With r²SCAN, we obtain for Ni3PtZn4 (space group Pmmm) a line resistivity at 8 nm linewidth and 300 K (square cross-section, r2SCAN) of 10.3 μΩ cm.
Calculations on TiBeC (space group P63/mmc) with r²SCAN yield a line resistivity at 8 nm linewidth and 300 K (square cross-section, r2SCAN) of 31.4 μΩ cm.
Calculations on TiNb2 (space group P-3m1) with r²SCAN yield a line resistivity at 8 nm linewidth and 300 K (square cross-section, r2SCAN) of 43.9 μΩ cm.
With r²SCAN, we obtain for YSc2O4 (space group Cmcm) a line resistivity at 8 nm linewidth and 300 K (square cross-section, r2SCAN) of 35.2 μΩ cm.